Crystal, Space group, Case, Theory, Remark, Result
a-Si3N4 with 4.3 NH2 sites and 4.3 NH sites per nm² of surface, -, "C atom (in a molecule with no bond to the surface; bonded to 3 H and N; one of 4 alike) of intact adsorbed SiMe2(NMe2)2, surface coverage 0.86 nm⁻²", HSE06 ΔSCF on r2SCAN+rVV10 geometries, "not checked against measurements; one small patch, and a learned potential made the glass; the surface is metastable, as it has a lower form", C 1s binding energy shift relative to C bonded to 3 H and one N in gas-phase SiMe2(NMe2)2 -0.99 eV
"SiO2(101) (α-cristobalite, single SiOH: 4.9 nm⁻²)", -, "C atom (in C13H17O4Zr; bonded to 3 C and Zr) of the adsorbed product of the step O-Zr(MeCp)2(OMe)* + O3 → O-Zr(MeCp)(OMe)(MeCpO3)* (earlier: Zr(MeCp)2Me(OMe) binds at O-H and loses Me as CH4), surface coverage 0.61 nm⁻²", PBEsol ΔSCF on r2SCAN+rVV10 geometries, not checked against measurements; the product may have lower forms, core-level C 1s binding-energy shift (relative to C bonded to 3 C and Zr in gaseous Zr(MeCp)2Me(OMe)) 0.86 eV
pristine Al(111), -, "C atom (in CH3; bonded to 3 H, and to Al of the surface) of the adsorbed product of the step AlMe2(OiPr) → AlMe(OiPr)* + Me*, surface coverage 0.91 nm⁻²", r2SCAN ΔSCF on r2SCAN+rVV10 geometries, not checked against measurements; the product may have lower forms, "C 1s core-level shift vs. C bonded to 3 H and Al in gaseous AlMe2(OiPr) (adsorbate-free surface work function added) -2.35 eV; initial-state part of the C 1s shift (relative to C bonded to 3 H and Al in gaseous AlMe2(OiPr), after adding the adsorbate-free surface's work function) 0.25 eV; final-state (screening) part of the C 1s shift (relative to C bonded to 3 H and Al in gaseous AlMe2(OiPr), after adding the adsorbate-free surface's work function) -2.60 eV"
diamond (carbon), -, "boron at a substitutional site complexed with magnesium at a substitutional site, charge -1, atom: C with 1 B at 1.52 Å, 3 C at 1.54 to 1.57 Å and 1 Mg at 2.40 Å, 1.5 Å from the defect", HSE06 ΔSCF on r2SCAN geometries, such values missed their lab check; one k-point can split like atoms by about 0.3 eV, "EB(C 1s) − EB(C 1s, perfect crystal) -0.97 eV"
"hydroxylated wurtzite ZnO(10-10) with 3.0 terminal OH, 3.0 bridging OH and 3.0 H2O per nm²", -, "C atom (in C6H18N3Sn; bonded to 3 H and N; one of 6 alike) of the adsorbed product of the step O-H* + Sn(NMe2)4 → O-Sn(NMe2)3* + HNMe2, surface coverage 0.75 nm⁻²", HSE06 ΔSCF on r2SCAN+rVV10 geometries, not checked against measurements; the product may have lower forms, C 1s core-level shift (CLS) referenced to C with 3 H and one N as bonded neighbors in the isolated Sn(NMe2)4 molecule -0.67 eV
bare C54-phase TiSi2(001), -, "C atom (bonded to 2 H, N and C; one of 6 alike) of intact adsorbed Ta(NtBu)(NEt2)3, surface coverage 0.64 nm⁻²", PBEsol ΔSCF on r2SCAN+rVV10 geometries, "not checked against measurements; the thin slab distorts; the surface is metastable, as it has a lower form; partly dissociated, with a bond stretched by over 18%; at best metastable, as a reacted form is lower; a bond of the surface opens", "core-level C 1s binding-energy shift (relative to C bonded to 2 H, N and C in gaseous Ta(NtBu)(NEt2)3, a mean over 6 such atoms, after adding the adsorbate-free surface's work function) -1.41 eV"
"hydroxylated monoclinic ZrO2(-111), with 4.5 bridging OH per nm²", -, "C atom (bonded to 3 H and N; one of 8 alike) of intact adsorbed Hf(NMe2)4, coverage 0.75 per nm²", HSE06 ΔSCF on r2SCAN+rVV10 geometries, not checked against measurements; a bond of the surface opens, "C 1s CLS referenced to C bonded to 3 H and N in free Hf(NMe2)4, average of 8 like atoms -1.07 eV"
pristine Pd(111), -, "C atom (bonded to N and 2 C, and to Pd of the surface) of intact adsorbed aniline, surface coverage 0.95 nm⁻²", RPBE ΔSCF on r2SCAN+rVV10 geometries, not checked against measurements, "core-level C 1s binding-energy shift (relative to C bonded to N and 2 C in gaseous aniline, after adding the adsorbate-free surface's work function) -0.61 eV"
HfZrO4, Pc, "C on O's site next to Mg on Hf's site, polar orthorhombic phase, Hf and Zr in alternate (001) planes, charge -2, on the O site with 2 Hf at 2.04 to 2.14 Å and 1 Zr at 2.17 Å, atom: C with 1 O at 1.53 Å, 2 Zr at 2.13 to 2.47 Å, 1 Hf at 2.18 Å and 1 Mg at 2.21 Å, part of the defect", PBEsol ΔSCF on r2SCAN geometries, such values missed their lab check, ΔEB(C 1s) relative to C_O (q = -2) 2.03 eV
pristine Cu(111), -, "C atom (bonded to H and 2 C, and to Cu of the surface; one of 2 alike) of intact adsorbed tricarbonyl(1,3-cyclohexadiene)ruthenium, surface coverage 1.14 nm⁻²", PBEsol ΔSCF on r2SCAN+rVV10 geometries, "not checked against measurements; partly dissociated, with a bond stretched by over 18%; at best metastable, as a reacted form is lower", "core-level C 1s binding-energy shift (relative to C bonded to H, 2 C and Ru in gaseous Ru(chd)(CO)3, a mean over 2 such atoms, after adding the adsorbate-free surface's work function) -1.89 eV"
pristine NiSi(010) in the Pnma setting with b as the smallest lattice parameter, -, "C atom (bonded to 3 H and N; one of 2 alike) of intact adsorbed SiH3(NMe2), surface coverage 0.89 nm⁻²", r2SCAN ΔSCF on r2SCAN+rVV10 geometries, "not checked against measurements; the thin slab distorts; the surface is metastable, as it has a lower form", "core-level C 1s binding-energy shift (relative to C bonded to 3 H and N in gaseous SiH3(NMe2), after adding the adsorbate-free surface's work function) -0.81 eV; initial-state part of the C 1s shift (relative to C bonded to 3 H and N in gaseous SiH3(NMe2), after adding the adsorbate-free surface's work function) 1.58 eV; final-state (screening) part of the C 1s shift (relative to C bonded to 3 H and N in gaseous SiH3(NMe2), after adding the adsorbate-free surface's work function) -2.39 eV"
Mo(110) with half a monolayer of O adsorbed at three-fold hollows in a (2×1) pattern, -, "C atom (bonded to 3 H and N; one of 8 alike) of intact adsorbed Ti(NMe2)4, surface coverage 0.89 nm⁻²", PBEsol ΔSCF on r2SCAN+rVV10 geometries, "not checked against measurements; at best metastable, as a reacted form is lower", "core-level C 1s binding-energy shift (relative to C bonded to 3 H and N in gaseous Ti(NMe2)4, a mean over 8 such atoms, after adding the adsorbate-free surface's work function) -0.62 eV"
AlN(0001) surface with three F atoms per four surface Al atoms, -, "C atom (in C2H5Zn; bonded to 2 H, C and Zn) of reacted ZnEt2 (split into C2H5Zn (on F) and C2H5 (on Al)), surface coverage 1.00 nm⁻²", PBEsol ΔSCF on r2SCAN+rVV10 geometries, not checked against measurements; the slab has an unscreened polarization field; other products may be lower, "CLS of C 1s relative to C bonded to 2 H, C and Zn in diethylzinc vapour -0.45 eV"
hydroxyl-terminated hexagonal La2O3(0001) with a surface OH density of 10.0 nm⁻², -, "C atom (in C4H10AlO; bonded to 3 H and C; one of 2 alike) of the adsorbed product of the step O-H* + AlMe2(OiPr) → O-AlMe(OiPr)* + CH4, surface coverage 0.83 nm⁻²", r2SCAN ΔSCF on r2SCAN+rVV10 geometries, "not checked against measurements; one of several forms of this termination; the surface is metastable, as it has a lower form; the product may have lower forms; a little less sure, as it converged slowly", C 1s BE shift from gas-phase Al(CH3)2(OiPr) (reference atom: C bonded to 3 H and C) -1.31 eV; screening contribution to the C 1s CLS vs. C bonded to 3 H and C in gas-phase Me2AlOiPr -0.90 eV
clean 4H-SiC (11-20), -, "C atom (bonded to 3 H and N; the higher in binding energy of 2 such) of intact adsorbed SiMe3(NMe2), surface coverage 0.93 nm⁻²", HSE06 ΔSCF on r2SCAN+rVV10 geometries, "not checked against measurements; at best metastable, as a reacted form is lower", C 1s BE shift referenced to C attached to 3 H and one N in TMSDMA vapor 0.16 eV
hydroxyl-terminated α-Al2O3(0001) at a bridging OH coverage of 15.3 nm⁻², -, "C atom (in C4H13AlNO; bonded to 3 H and C) of the adsorbed product of the step O-AlH2(NEtMe2)* + H2O → O-AlH(OH)(NEtMe2)* + H2 (earlier: AlH3(NEtMe2) binds at O-H and loses H as H2), surface coverage 0.73 nm⁻²", r2SCAN ΔSCF on r2SCAN+rVV10 geometries, not checked against measurements; the product may have lower forms, core-level C 1s binding-energy shift (relative to C bonded to 3 H and C in gaseous AlH3(NEtMe2)) -1.83 eV; initial-state part of the C 1s shift (relative to C bonded to 3 H and C in gaseous AlH3(NEtMe2)) -0.96 eV; final-state (screening) part of the C 1s shift (relative to C bonded to 3 H and C in gaseous AlH3(NEtMe2)) -0.87 eV
pristine Ru(0001), -, "C atom (bonded to 3 H and C; C-C 1.51 Å) of intact adsorbed (3-aminopropyl)triethoxysilane, surface coverage 0.63 nm⁻²", RPBE ΔSCF on r2SCAN+rVV10 geometries, "not checked against measurements; a charge-transfer final state, so the main line may lie higher", "core-level C 1s binding-energy shift (relative to C bonded to 3 H and C in gaseous APTES, after adding the adsorbate-free surface's work function) 1.03 eV"
hydroxylated (-111) face of monoclinic-phase HfO2 bearing 2.3 terminal and 2.3 bridging OH groups per square nanometer, -, "C atom (bonded to 3 H and N; one of 8 alike) of intact adsorbed Hf(NMe2)4, surface coverage 0.76 nm⁻²", PBEsol ΔSCF on r2SCAN+rVV10 geometries, "not checked against measurements; at best metastable, as a reacted form is lower", "C 1s CLS referenced to C bonded to 3 H and N in free Hf(NMe2)4, average of 8 like atoms -0.70 eV"
bare GaN(10-10), -, "C atom (bonded to H, O and 2 C) of intact adsorbed iPrOH, coverage 1.01 per nm²", HSE06 ΔSCF on r2SCAN+rVV10 geometries, "not checked against measurements; at best metastable, as a reacted form is lower", "core-level C 1s binding-energy shift relative to C bonded to H, O and 2 C in gaseous iPrOH -0.49 eV"
pristine Ta(110), -, "C atom (in C2H6Ga; bonded to 3 H and Ga) of the adsorbed product of the step GaMe3 → GaMe2* + Me*, surface coverage 0.81 nm⁻²", r2SCAN ΔSCF on r2SCAN+rVV10 geometries, not checked against measurements; the product may have lower forms, "C 1s CLS (ref.: C bonded to 3 H and Ga in GaMe3 gas, WF of adsorbate-free surface added) -1.15 eV; initial-state part of the C 1s shift (relative to C bonded to 3 H and Ga in gaseous GaMe3, after adding the adsorbate-free surface's work function) 1.01 eV; final-state (screening) part of the C 1s shift (relative to C bonded to 3 H and Ga in gaseous GaMe3, after adding the adsorbate-free surface's work function) -2.16 eV"
pristine (010) facet of β-phase Ga2O3, -, "C atom (bonded to 2 C and N) of intact adsorbed aniline, surface coverage 0.73 nm⁻²", r2SCAN ΔSCF on r2SCAN+rVV10 geometries, "not checked against measurements; the surface is metastable, as it has a lower form", C 1s core-level shift relative to C bonded to N and 2 C in gas-phase aniline 0.81 eV; initial-state part of the C 1s shift (relative to C bonded to N and 2 C in gaseous aniline) 2.18 eV; final-state (screening) part of the C 1s shift (relative to C bonded to N and 2 C in gaseous aniline) -1.37 eV
"TiO2(001) (anatase, hydroxylated, terminal OH at 4.7 nm⁻²)", -, "C atom (bonded to 3 H and C) of intact adsorbed butanal, surface coverage 0.78 nm⁻²", HSE06 ΔSCF on r2SCAN+rVV10 geometries, "not checked against measurements; the real surface's full reconstruction is left out; at best metastable, as a reacted form is lower; a bond of the surface opens", core-level C 1s binding-energy shift (relative to C bonded to 3 H and C in gaseous butanal) -0.23 eV
pristine Ti(0001), -, "C atom (in C2H3O; bonded to 3 H and C) of reacted acetic acid (split into C2H3O (on Ti) and OH (on Ti)), surface coverage 0.84 nm⁻²", RPBE ΔSCF on r2SCAN+rVV10 geometries, not checked against measurements; other products may be lower, work-function-corrected C 1s BE shift (adsorbate-free surface Φ added) relative to C bonded to 3 H and C in gas-phase AcOH -2.14 eV
"bare Ge(100), with buckled dimers (p(2×2))", -, "C atom (bonded to 3 H and C; one of 2 alike) of intact adsorbed Ru(EtCp)2, coverage 0.78 per nm²", PBEsol ΔSCF on r2SCAN+rVV10 geometries, "not checked against measurements; partly dissociated, with a bond stretched by over 18%", core-level C 1s binding-energy shift (relative to C bonded to 3 H and C in gaseous Ru(EtCp)2) -0.40 eV
SiO2 on 4H-SiC(11-20), -, C atom (bonded to 3 Si at 1.78 to 1.79 Å; 2.1 Å from the defect's centre; 3.5 Å into the 4H-SiC from the interface) at a Si vacancy (charge -3; spin moment 1 μB; 5.3 Å into the 4H-SiC from the interface) in a stack, PBEsol ΔSCF on HSE06 geometries, atoms' shifts narrowly missed their lab check; one small model of the interface; the mean of any spin-split line, C 1s binding energy minus its average over interior sites of the 4H-SiC without the defect -2.74 eV